Computed values

MACE-MPA-0 (machine-learned potential) run on In6Ga2N (Fm-3m) (remark: doubtful: the cell is unstable against strain in DFT) finished: G_VRH = 2.63 GPa, VRH Young's modulus = 7.70 GPa, elastic stiffness coefficient c11 = 39.77 GPa, elastic stiffness coefficient c12 = 38.76 GPa, elastic stiffness coefficient c44 = 6.52 GPa, VRH Poisson's ratio = 0.467
PET-OMat-S (machine-learned potential) run on NpGa6 (P4/mmm) finished: E_form = 0.6 eV atom⁻¹
r2SCAN run on FeCoPI, ultrathin sheet, +1% biaxial strain in its plane (remark: doubtful) finished: electron work function = 3.1 eV
LDA run on CaSb4 (P2_1/c) (remark: doubtful: it relaxed to a cell whose proportions differ from the given one's by over 8%) finished: computed E_gap = 0.0 eV
RS-DDH run on SrBaO4 (C2), on the lattice of SrCaO4 finished: computed minimum direct band gap = 5.641 eV
PBEsol run on Sc4RhNi2Ga (R-3m) finished: density of states N(E) averaged over approximately EF ± 0.2 eV = 0.630 states/eV per atom
MS0 run on AuNiF6 (P-3) finished: net spin moment = 0.1 Bohr magnetons per atom
r2SCAN run on Ba4Ga6O12S (I-43m) finished: D_calc = 4.275 g cm⁻³, average nearest-neighbor distance ⟨dNN⟩ = 2.034 angstrom, lattice parameter a = 9.746 angstrom, average nearest-neighbor distance at the 3-coordinate Ba site = 2.644 angstrom